{"compound": "MgB2O4", "space_group": "Pbcn", "method": "HSE", "HSE06 Fermi surface complexity factor for electrons": 1, "minimum eigenvalue of the electron effective mass tensor at the HSE06 level [m₀]": 0.39, "m_e* (HSE06, heaviest direction) [m₀]": 0.57, "smallest HSE06-calculated vertical energy difference between the electron band and the next band near the CB edge [eV]": 0.89, "assured Fermi surface complexity factor for electrons from HSE06": 1, "assured electron density-of-states effective mass (HSE06) [m₀]": 0.50}
{"compound": "CuAu-I ordered In₀.₅Ga₀.₅As", "space_group": "P4̄m2", "method": "HSE", "HSE06 Fermi surface complexity factor for electrons": 0.9, "minimum eigenvalue of the electron effective mass tensor at the HSE06 level [m₀]": 0.04, "m_e* (HSE06, heaviest direction) [m₀]": 0.05, "smallest HSE06-calculated vertical energy difference between the electron band and the next band near the CB edge [eV]": 1.31, "assured Fermi surface complexity factor for electrons from HSE06": 0.9, "assured electron density-of-states effective mass (HSE06) [m₀]": 0.04}